Relaxed structures from a DFT study of interstitial H near the interface of Al2O3 on cation-terminated In0.5Ga0.5As(001)

They can include metastable forms and reference structures, such as a clean host or a free molecule. Learned potentials proposed many of the starting structures, and made any amorphous part.

A periodic cell (Al58As48Ga28H3In28O98, charge -1), relaxed in r2SCAN:
263
Lattice="11.849 0 0 0 11.7451 0 0.4268 0.5867 31.418" pbc="T T T"
In 6.542 5.637 0.025
In 0.48 0.114 0.074
Ga 9.109 3.139 0.1
O 7.899 10.602 0.131
Ga 2.684 3.316 0.243
In 11.444 6.614 0.275
In 6.153 0.069 0.46
Ga 2.931 9.177 0.866
Ga 8.995 9.282 0.857
As 4.404 4.744 1.51
As 7.671 1.817 1.658
As 10.279 4.714 1.656
As 7.555 7.474 1.746
As 1.704 1.677 1.826
As 1.569 7.471 1.825
As 10.572 10.782 1.888
As 4.448 10.635 2.009
In 0.071 3.223 3.13
In 5.944 3.273 3.083
Ga 9.048 0.372 3.231
Ga 3.128 6.085 3.189
Ga 8.909 6.08 3.244
In 6.026 8.969 3.293
In 0.109 9.117 3.324
Ga 3.035 0.361 3.397
As 1.716 4.641 4.63
As 7.667 10.546 4.622
As 4.49 1.804 4.722
As 10.335 1.843 4.718
As 7.548 4.635 4.684
As 4.361 7.588 4.724
As 10.322 7.574 4.674
As 1.714 10.558 4.781
In 6.071 0.248 6.143
In 0.121 6.127 6.123
Ga 8.988 9.08 6.138
In 11.927 0.319 6.174
Ga 3.062 3.228 6.168
Ga 8.941 3.233 6.188
In 6.004 6.131 6.175
Ga 3.058 9.091 6.215
As 1.723 1.741 7.629
As 7.615 1.74 7.647
As 4.433 4.659 7.641
As 10.346 4.685 7.611
As 1.679 7.617 7.621
As 7.611 7.628 7.609
As 4.452 10.55 7.622
As 10.341 10.549 7.61
Ga 3.159 0.319 9.119
Ga 8.987 0.266 9.094
In 11.94 3.192 9.083
Ga 3.072 6.156 9.051
Ga 8.985 6.16 9.075
In 6.023 9.084 9.114
In 11.916 9.073 9.103
In 5.946 3.112 9.162
As 7.609 4.678 10.511
As 1.623 4.786 10.463
As 1.69 10.567 10.505
As 10.348 1.734 10.575
As 4.418 7.589 10.56
As 10.316 7.611 10.579
As 7.613 10.565 10.568
As 4.26 1.85 10.671
In 5.987 0.374 11.92
In 11.947 0.238 12.037
Ga 8.978 3.254 12.012
In 6.072 6.16 12.033
Ga 3.003 9.07 11.967
Ga 8.95 9.07 12.019
In 11.947 6.166 12.086
Ga 2.517 3.769 12.508
As 4.437 10.512 13.331
H 1.517 4.67 13.427
As 1.641 1.729 13.526
As 7.621 1.795 13.456
As 10.349 4.655 13.542
As 1.683 7.681 13.547
As 10.316 10.499 13.488
As 4.502 4.734 13.551
As 7.659 7.599 13.567
Ga 3.113 11.979 14.746
Ga 8.996 0.312 14.874
Ga 3.091 6.171 14.949
In 6 9.148 14.882
In 6.006 3.18 15.007
In 11.952 3.217 15.083
Ga 9.016 6.073 15.052
In 11.817 9.014 15.05
As 1.614 10.714 16.214
As 4.502 1.482 16.331
As 7.476 10.773 16.296
As 4.511 7.618 16.412
As 10.356 1.607 16.497
As 7.653 4.555 16.537
As 1.789 4.727 16.48
As 10.391 7.451 16.669
Ga 2.906 9.088 17.424
Ga 8.774 9.127 17.491
Ga 3.078 2.935 17.618
In 6.423 6.464 17.785
In 0.419 0.513 18.001
Ga 8.882 2.834 18.005
O 1.542 8.016 18.167
In 6.094 0.406 18.259
In 0.514 6.197 18.282
O 7.406 8.17 18.396
O 1.634 2.138 18.582
O 7.854 1.507 18.93
O 4.352 3.344 18.942
H 9.645 3.707 19.039
O 2.815 10.051 19.108
O 8.765 10.182 19.124
O 3.391 6.037 19.514
O 4.359 0.714 19.607
Al 1.367 9 19.597
O 5.74 10.253 19.676
O 0.749 4.644 19.765
Al 4.604 4.854 19.778
O 6.093 5.848 19.791
Al 7.239 9.312 19.753
O 11.517 9.355 19.843
O 11.681 11.781 19.947
Al 1.177 2.975 20.063
Al 10.212 10.66 20.12
Al 4.063 10.802 20.146
O 11.822 6.985 20.483
Al 4.401 2.264 20.566
Al 8.04 1.491 20.743
O 11.498 2.518 20.823
O 6.302 2.222 20.905
Al 3.129 6.831 20.995
O 2.295 8.338 20.957
O 9.606 0.512 21.115
O 2.625 2.946 21.085
Al 0.492 5.534 21.246
O 7.226 8.229 21.198
Al 11.034 8.362 21.341
O 4.782 4.045 21.372
Al 6.229 6.731 21.355
O 9.62 9.571 21.424
O 8.596 3.113 21.505
Al 11.459 0.855 21.617
O 3.23 10.635 21.812
Al 10.327 3.299 21.94
Al 6.74 3.708 21.907
O 7.375 11.94 21.918
O 2.158 5.678 21.997
O 4.583 6.947 21.988
O 4.333 1.227 22.174
O 10.992 4.925 22.23
O 1.28 0.935 22.385
Al 3.104 4.092 22.429
O 6.96 5.457 22.358
O 9.923 7.411 22.474
Al 8.521 8.573 22.495
O 0.369 9.069 22.528
Al 2.189 9.265 22.475
Al 6.016 1.11 22.6
Al 9.013 11.502 22.798
Al 2.908 12.128 22.814
O 10.896 11.46 23.032
O 11.042 2.341 23.257
O 6.552 2.716 23.361
Al 10.312 6.042 23.484
O 1.639 3.756 23.606
O 2.911 8.112 23.64
O 4.191 4.761 23.696
O 8.576 9.98 23.675
Al 1.067 2.071 23.787
Al 3.837 6.57 23.797
O 7.633 7.701 23.834
Al 11.836 10.24 23.82
O 8.866 1.176 23.947
Al 7.305 6 24.044
O 1.817 10.342 24.08
O 8.983 5.188 24.24
O 6.196 0.473 24.371
O 2.827 1.296 24.358
O 11.784 6.369 24.439
Al 7.36 1.787 24.597
Al 1.214 5.114 24.726
O 5.308 6.818 24.734
Al 10.342 1.682 24.895
Al 8.2 8.949 25.097
Al 2.427 8.989 25.103
O 12.121 1.452 25.232
Al 5.069 4.66 25.24
O 6.83 4.797 25.25
O 11.046 9.562 25.237
O 2.659 5.947 25.253
O 6.377 9.551 25.391
O 9.499 7.572 25.558
Al 8.564 4.147 25.71
Al 11.429 7.774 25.705
O 10.264 3.361 25.785
Al 6.104 11.234 25.846
Al 3.723 1.467 25.881
Al 5.42 8.165 25.894
O 4.657 3.032 25.962
O 7.855 2.526 26.066
O 1.269 8.317 26.218
O 3.753 8.761 26.224
O 9.775 0.501 26.27
O 1.062 4.305 26.307
O 4.598 11.806 26.536
O 8.613 9.706 26.695
Al 10.309 10.51 26.698
Al 0.77 1.048 26.839
O 4.56 5.363 26.905
Al 2.647 5.108 27.018
O 2.424 1.492 27.122
Al 11.447 3.664 27.09
O 11.165 6.565 27.051
Al 9.401 6.653 27.057
O 6.593 7.476 27.082
O 12.125 11.174 27.063
O 6.974 12.053 27.201
O 8.747 5.044 27.256
Al 8.486 1.28 27.366
Al 2.624 8.096 27.602
Al 4.885 3.664 27.734
O 11.575 2.066 27.867
O 1.943 6.452 27.984
Al 7.648 8.841 28.033
Al 5.623 6.334 28.13
O 3.132 3.811 28.205
O 10.841 9.452 28.209
O 4.187 7.559 28.413
O 6.069 9.713 28.436
Al 5.442 12.1 28.354
O 4.942 2.089 28.463
O 8.815 2.665 28.535
O 6.291 4.615 28.476
Al 12.132 6.204 28.451
O 8.882 7.467 28.466
Al 12.233 10.413 28.621
Al 8.036 4.22 28.723
O 11.772 4.492 28.686
O 1.981 9.523 28.692
Al 3.109 1.954 28.759
O 9.263 12.05 28.817
O 3.737 11.9 29.143
Al 10.591 1.403 29.231
Al 5.213 8.567 29.433
Al 10.008 8.477 29.461
O 8.452 9.505 29.516
O 6.21 7.118 29.744
O 11.451 7.186 29.677
O 11.774 11.767 29.722
Al 3.045 10.475 29.767
Al 8.1 11.164 29.792
O 6.542 12.027 29.83
O 1.739 2.127 29.909
Al 0.66 3.534 30.022
O 8.347 4.753 30.432
O 10.912 2.675 30.565
O 4.199 9.382 30.587
H 4.138 3.244 30.682
O 1.514 4.655 31.057
O 10.474 8.82 31.176
O 2.156 10.781 31.249

A periodic cell (Al58As48Ga28H3In28O98, charge -1), relaxed in r2SCAN:
263
Lattice="11.849 0 0 0 11.7451 0 0.4268 0.5867 31.418" pbc="T T T"
In 6.548 5.645 0.024
In 0.486 0.118 0.076
Ga 9.112 3.143 0.096
O 7.89 10.601 0.136
Ga 2.689 3.319 0.248
In 11.439 6.622 0.277
In 6.147 0.077 0.456
Ga 2.933 9.189 0.864
Ga 8.992 9.286 0.86
As 4.402 4.763 1.503
As 7.665 1.829 1.645
As 10.272 4.724 1.656
As 1.7 1.686 1.831
As 1.557 7.495 1.817
As 7.55 7.483 1.751
As 10.571 10.791 1.882
As 4.441 10.653 2.009
In 0.069 3.242 3.127
In 5.944 3.291 3.069
Ga 9.044 0.39 3.21
Ga 3.113 6.114 3.164
Ga 8.905 6.092 3.248
In 6.02 8.986 3.29
In 0.104 9.135 3.329
Ga 3.025 0.371 3.404
As 1.704 4.688 4.609
As 7.668 10.569 4.601
As 4.485 1.828 4.709
As 10.325 1.857 4.701
As 7.537 4.648 4.685
As 4.328 7.62 4.705
As 10.318 7.591 4.676
As 1.702 10.574 4.8
In 6.074 0.271 6.116
Ga 3.06 3.281 6.12
In 0.118 6.155 6.138
In 5.963 6.157 6.136
Ga 8.98 9.109 6.125
In 11.899 0.337 6.173
Ga 8.945 3.246 6.177
Ga 3.042 9.104 6.239
As 7.549 7.67 7.549
As 7.611 1.756 7.635
As 1.674 1.857 7.563
As 4.404 4.696 7.636
As 10.328 4.708 7.607
As 4.453 10.597 7.606
As 10.329 10.561 7.616
As 1.666 7.631 7.665
Ga 3.061 0.394 8.973
Ga 8.913 6.203 8.996
Ga 8.981 0.288 9.094
In 6.017 3.234 9.112
In 11.92 3.248 9.123
Ga 3.051 6.161 9.101
In 6.005 9.11 9.11
In 11.905 9.107 9.159
As 1.73 10.7 10.398
As 4.418 1.76 10.547
As 7.629 4.727 10.536
As 10.261 7.556 10.493
As 10.361 1.723 10.582
As 1.69 4.715 10.584
As 4.439 7.588 10.568
As 7.624 10.56 10.564
Ga 3.014 9.135 11.862
In 6.05 0.317 12.023
Ga 3.048 3.22 12.011
Ga 9.007 3.258 11.997
Ga 8.995 9.062 12.013
In 6.051 6.145 12.091
In 11.926 6.173 12.051
In 11.942 11.925 12.061
As 0.877 8.502 12.729
As 4.408 10.5 13.347
As 1.654 1.791 13.468
As 7.603 1.87 13.474
As 4.431 4.639 13.507
As 10.396 4.651 13.55
As 10.232 10.563 13.544
As 7.674 7.599 13.571
H 2.176 6.964 14.261
Ga 3.082 12.004 14.736
Ga 8.917 0.354 14.88
In 5.983 9.116 14.9
In 5.966 3.2 15.023
Ga 3.114 6.024 15.042
In 11.955 3.194 15.109
Ga 9.038 6.072 15.055
In 11.78 9.025 15.064
As 1.635 10.674 16.211
As 4.515 1.443 16.332
As 7.457 10.757 16.314
As 4.547 7.525 16.425
As 10.369 1.573 16.501
As 7.674 4.534 16.527
As 1.816 4.614 16.545
As 10.407 7.428 16.684
Ga 2.933 9.023 17.41
Ga 8.788 9.116 17.494
Ga 3.091 2.843 17.661
In 6.473 6.436 17.807
In 0.438 0.457 18.012
Ga 8.905 2.825 18.012
O 1.557 7.974 18.159
In 6.109 0.378 18.273
In 0.537 6.15 18.288
O 7.439 8.149 18.412
O 1.655 2.056 18.636
O 7.873 1.498 18.934
O 4.368 3.303 18.963
H 9.651 3.713 19.046
O 2.841 10.003 19.093
O 8.776 10.174 19.125
O 3.401 6.002 19.518
O 4.372 0.682 19.614
Al 1.384 8.966 19.585
O 5.753 10.221 19.693
O 0.765 4.602 19.781
Al 4.616 4.822 19.785
O 6.106 5.816 19.802
Al 7.258 9.291 19.764
O 11.534 9.323 19.836
O 11.687 11.748 19.958
Al 1.188 2.933 20.088
Al 10.224 10.631 20.124
Al 4.073 10.767 20.145
O 11.832 6.949 20.483
Al 4.413 2.232 20.581
Al 8.05 1.47 20.747
O 11.5 2.487 20.835
O 6.311 2.195 20.914
Al 3.138 6.803 20.996
O 2.301 8.308 20.954
O 9.612 0.487 21.123
O 2.639 2.918 21.106
O 7.239 8.202 21.204
Al 0.504 5.503 21.253
Al 11.047 8.33 21.337
O 4.795 4.021 21.383
Al 6.239 6.708 21.361
O 9.633 9.534 21.415
O 8.603 3.092 21.513
Al 11.463 0.826 21.622
O 3.228 10.611 21.805
Al 6.745 3.686 21.914
O 7.385 11.92 21.927
Al 10.333 3.276 21.95
O 2.17 5.656 22.005
O 4.591 6.927 21.99
O 4.344 1.193 22.184
O 11.002 4.899 22.239
O 1.283 0.914 22.392
Al 3.116 4.071 22.44
O 6.969 5.436 22.366
O 9.935 7.384 22.476
Al 8.536 8.548 22.497
O 0.375 9.045 22.528
Al 2.193 9.241 22.469
Al 6.026 1.087 22.609
Al 9.018 11.49 22.808
Al 2.911 12.1 22.82
O 10.901 11.439 23.035
O 11.047 2.326 23.271
O 6.558 2.697 23.368
Al 10.322 6.019 23.488
O 1.646 3.738 23.614
O 2.918 8.095 23.639
O 4.199 4.745 23.703
O 8.589 9.96 23.671
Al 1.073 2.053 23.793
Al 3.843 6.553 23.797
O 7.641 7.684 23.838
Al 11.843 10.219 23.819
O 8.874 1.16 23.958
Al 7.316 5.984 24.048
O 1.826 10.326 24.075
O 8.991 5.171 24.247
O 6.208 0.456 24.38
O 2.833 1.279 24.362
O 11.791 6.353 24.445
Al 7.368 1.772 24.605
Al 1.221 5.097 24.731
O 5.312 6.804 24.736
Al 10.349 1.673 24.907
Al 8.207 8.936 25.097
Al 2.434 8.974 25.1
O 12.128 1.441 25.24
Al 5.075 4.652 25.247
O 11.055 9.55 25.24
O 6.836 4.786 25.258
O 2.665 5.934 25.256
O 6.383 9.54 25.39
O 9.506 7.562 25.561
Al 8.57 4.136 25.718
Al 11.435 7.761 25.707
O 10.269 3.351 25.796
Al 3.729 1.459 25.883
Al 5.426 8.155 25.892
Al 6.112 11.221 25.855
O 4.661 3.024 25.969
O 7.862 2.516 26.071
O 1.276 8.306 26.218
O 3.759 8.751 26.223
O 9.782 0.493 26.283
O 1.068 4.296 26.315
O 4.606 11.799 26.541
O 8.618 9.699 26.693
Al 10.316 10.501 26.698
Al 0.777 1.04 26.846
O 4.564 5.358 26.91
Al 2.651 5.101 27.022
O 2.43 1.487 27.126
Al 11.453 3.658 27.098
Al 9.406 6.648 27.062
O 11.17 6.559 27.057
O 6.596 7.47 27.083
O 12.133 11.166 27.067
O 6.981 12.045 27.208
O 8.75 5.04 27.26
Al 8.49 1.276 27.376
Al 2.628 8.089 27.603
Al 4.889 3.66 27.74
O 11.582 2.059 27.875
O 1.946 6.446 27.988
Al 7.648 8.838 28.032
Al 5.625 6.332 28.134
O 3.136 3.806 28.213
O 10.842 9.45 28.212
O 4.189 7.554 28.418
O 6.068 9.711 28.43
Al 5.445 12.096 28.354
O 4.948 2.086 28.47
O 8.81 2.665 28.541
O 6.292 4.614 28.484
Al 12.136 6.201 28.457
O 8.884 7.464 28.467
Al 0.388 10.406 28.624
Al 8.036 4.221 28.727
O 11.775 4.489 28.693
O 1.985 9.516 28.694
Al 3.113 1.95 28.762
O 9.265 12.051 28.831
O 3.739 11.897 29.143
Al 10.602 1.394 29.239
Al 5.215 8.567 29.433
Al 10.006 8.476 29.462
O 8.45 9.504 29.516
O 6.216 7.122 29.744
O 11.452 7.187 29.679
O 11.78 11.761 29.725
Al 3.047 10.472 29.764
Al 8.099 11.162 29.796
O 6.54 12.021 29.831
O 1.744 2.125 29.914
Al 0.665 3.532 30.027
O 8.351 4.762 30.432
O 10.917 2.672 30.57
O 4.203 9.384 30.588
H 4.145 3.241 30.693
O 1.518 4.653 31.061
O 10.467 8.821 31.178
O 2.159 10.788 31.244

A periodic cell (Al58As48Ga28H3In28O98, charge +1), relaxed in HSE06:
263
Lattice="11.849 0 0 0 11.7451 0 0.4268 0.5867 31.418" pbc="T T T"
In 6.523 5.636 0.013
In 0.501 0.107 0.056
Ga 9.098 3.135 0.072
O 7.879 10.587 0.12
Ga 2.669 3.308 0.22
In 11.432 6.612 0.264
In 6.155 0.059 0.45
Ga 2.938 9.172 0.836
Ga 8.982 9.275 0.829
As 4.408 4.736 1.511
As 7.664 1.813 1.65
As 10.275 4.71 1.647
As 7.547 7.465 1.741
As 1.701 1.672 1.82
As 1.562 7.478 1.812
As 10.57 10.778 1.867
As 4.453 10.63 2.002
In 0.072 3.228 3.099
In 5.956 3.276 3.062
Ga 9.05 0.377 3.203
Ga 3.13 6.098 3.161
Ga 8.911 6.077 3.227
In 6.031 8.97 3.27
In 0.112 9.126 3.295
Ga 3.039 0.359 3.38
As 1.711 4.655 4.608
As 7.664 10.553 4.609
As 4.498 1.814 4.705
As 10.34 1.851 4.7
As 7.547 4.636 4.684
As 4.367 7.603 4.717
As 10.332 7.584 4.655
As 1.709 10.562 4.777
In 6.079 0.268 6.107
In 11.917 0.325 6.136
Ga 3.072 3.251 6.119
In 0.117 6.131 6.088
In 6.005 6.149 6.144
Ga 9 9.093 6.101
Ga 8.953 3.24 6.17
Ga 3.067 9.103 6.199
As 7.62 1.744 7.639
As 1.688 1.802 7.584
As 4.421 4.69 7.628
As 10.358 4.701 7.61
As 1.676 7.615 7.607
As 7.629 7.633 7.582
As 4.463 10.583 7.617
As 10.339 10.568 7.599
Ga 3.083 0.36 9.008
Ga 3.034 6.153 9.045
In 11.918 9.076 9.044
Ga 8.995 0.279 9.088
In 6.027 3.231 9.088
In 11.936 3.225 9.09
Ga 8.994 6.173 9.057
In 6.071 9.11 9.054
As 1.636 10.661 10.443
As 1.681 4.723 10.55
As 7.627 4.721 10.549
As 4.487 7.566 10.507
As 10.362 1.738 10.576
As 4.427 1.771 10.556
As 10.349 7.624 10.561
As 7.631 10.561 10.571
Ga 3.33 9.386 11.584
In 6.086 0.355 12.013
Ga 8.991 3.243 12.007
Ga 3.045 3.252 11.989
In 11.881 6.101 12.026
Ga 8.973 9.067 12.029
In 11.943 0.291 12.093
In 6.077 6.161 12.099
H 2.307 8.41 13.048
As 4.437 10.561 13.375
As 7.638 1.836 13.505
As 1.658 1.857 13.484
As 4.427 4.671 13.491
As 10.332 10.5 13.504
As 10.35 4.643 13.563
As 7.676 7.607 13.582
As 1.438 7.412 13.83
Ga 3.053 0.311 14.758
Ga 8.991 0.3 14.898
In 6.008 9.133 14.901
In 5.967 3.201 15.022
In 11.924 3.224 15.122
Ga 3.102 6.038 15.053
Ga 9.016 6.076 15.09
In 11.712 9.052 15.201
As 1.609 10.721 16.228
As 4.51 1.468 16.344
As 7.453 10.775 16.314
As 4.512 7.579 16.395
As 10.366 1.592 16.504
As 7.633 4.553 16.537
As 1.758 4.669 16.553
As 10.347 7.425 16.75
Ga 2.901 9.061 17.427
Ga 8.734 9.116 17.527
Ga 3.078 2.88 17.676
In 6.42 6.448 17.826
In 0.41 0.503 18.04
Ga 8.866 2.82 18.025
O 1.524 8.015 18.157
In 6.092 0.393 18.313
In 0.524 6.193 18.36
O 7.346 8.182 18.405
O 1.624 2.109 18.618
O 7.85 1.494 18.938
O 4.35 3.333 18.96
H 9.636 3.725 19.026
O 2.833 10.025 19.093
O 8.751 10.168 19.132
O 3.373 6.017 19.525
O 4.348 0.712 19.598
Al 1.371 8.994 19.602
O 5.745 10.278 19.682
O 0.74 4.616 19.789
Al 4.583 4.836 19.812
O 6.07 5.833 19.797
Al 7.226 9.308 19.785
O 11.523 9.338 19.845
O 11.659 11.764 19.949
Al 1.172 2.951 20.103
Al 10.205 10.639 20.143
Al 4.054 10.803 20.157
O 11.82 6.952 20.471
Al 4.404 2.247 20.599
Al 8.035 1.475 20.767
O 11.481 2.498 20.828
O 6.299 2.206 20.907
O 2.294 8.321 20.948
Al 3.117 6.81 21.012
O 9.594 0.484 21.121
O 2.629 2.932 21.105
O 7.211 8.209 21.203
Al 0.481 5.509 21.273
Al 11.034 8.336 21.341
O 4.779 4.02 21.39
Al 6.221 6.709 21.371
O 9.612 9.522 21.403
O 8.594 3.095 21.504
Al 11.443 0.845 21.645
O 3.211 10.621 21.795
Al 6.738 3.684 21.922
O 7.371 11.928 21.93
Al 10.319 3.282 21.955
O 2.145 5.661 22.004
O 4.575 6.922 21.987
O 4.338 1.179 22.176
O 10.98 4.906 22.247
O 1.275 0.925 22.388
O 6.957 5.435 22.36
Al 3.093 4.082 22.452
O 9.926 7.384 22.467
Al 8.524 8.544 22.498
O 0.369 9.043 22.521
Al 2.184 9.248 22.47
Al 6.014 1.082 22.628
Al 9.008 11.491 22.815
Al 2.895 12.102 22.826
O 10.893 11.426 23.016
O 11.037 2.308 23.252
O 6.553 2.686 23.365
Al 10.302 6.034 23.505
O 1.63 3.745 23.612
O 2.912 8.097 23.627
O 4.185 4.754 23.703
O 8.582 9.955 23.661
Al 1.068 2.058 23.794
Al 3.834 6.558 23.813
O 7.634 7.683 23.833
Al 11.836 10.216 23.811
O 8.873 1.158 23.958
Al 7.298 5.985 24.05
O 1.822 10.327 24.056
O 8.973 5.176 24.246
O 6.207 0.456 24.387
O 2.825 1.283 24.36
O 11.782 6.359 24.441
Al 7.369 1.769 24.606
Al 1.211 5.109 24.731
O 5.311 6.811 24.734
Al 10.337 1.684 24.916
Al 8.205 8.938 25.094
Al 2.431 8.975 25.088
O 12.116 1.458 25.237
Al 5.064 4.653 25.247
O 6.822 4.781 25.248
O 11.055 9.555 25.235
O 2.658 5.942 25.25
O 6.386 9.547 25.398
O 9.506 7.562 25.545
Al 8.561 4.143 25.718
Al 11.433 7.77 25.703
O 10.265 3.363 25.789
Al 3.721 1.467 25.886
Al 5.426 8.161 25.894
Al 6.112 11.225 25.869
O 4.645 3.032 25.97
O 7.867 2.519 26.061
O 1.276 8.314 26.206
O 3.756 8.76 26.204
O 9.778 0.503 26.287
O 1.061 4.311 26.311
O 4.611 11.819 26.547
O 8.626 9.699 26.684
Al 10.316 10.508 26.694
Al 0.766 1.054 26.841
O 4.553 5.363 26.904
Al 2.644 5.11 27.019
O 2.42 1.49 27.123
Al 11.447 3.669 27.092
O 11.164 6.572 27.051
Al 9.401 6.656 27.051
O 6.598 7.473 27.081
O 12.123 11.181 27.057
O 6.979 12.057 27.217
O 8.74 5.052 27.255
Al 8.488 1.29 27.379
Al 2.629 8.099 27.586
Al 4.873 3.673 27.736
O 11.581 2.074 27.875
O 1.946 6.459 27.98
Al 7.661 8.84 28.026
Al 5.62 6.337 28.122
O 3.123 3.816 28.207
O 10.851 9.459 28.206
Al 12.136 6.21 28.443
O 4.193 7.569 28.393
O 6.095 9.707 28.44
Al 5.441 12.13 28.354
O 4.934 2.108 28.476
O 8.789 2.68 28.535
O 6.279 4.625 28.475
O 8.889 7.47 28.461
Al 0.394 10.415 28.607
Al 8.019 4.231 28.718
O 11.773 4.5 28.684
O 1.99 9.533 28.675
Al 3.105 1.961 28.753
O 9.26 12.071 28.836
O 3.74 11.911 29.139
Al 10.608 1.393 29.232
Al 10.017 8.48 29.448
Al 5.219 8.567 29.416
O 8.47 9.512 29.505
O 6.194 7.112 29.748
O 11.466 7.191 29.676
Al 3.054 10.48 29.744
O 11.789 11.767 29.718
Al 8.085 11.163 29.773
O 6.534 12.036 29.834
O 1.744 2.134 29.919
Al 0.654 3.534 30.012
O 8.322 4.756 30.439
O 10.903 2.679 30.558
O 4.202 9.383 30.569
H 4.157 3.26 30.679
O 1.498 4.643 31.068
O 10.463 8.797 31.177
O 2.171 10.785 31.233
